diamond cubic Si [Fd-3m], Bi on Si's site next to C on Si's site, charge 0, C3v symmetry / RPBE at r²SCAN's lattice / mean distance from C to 3 Si neighbours (for the defect's C, 64-site cell, one k-point) 1.952 Å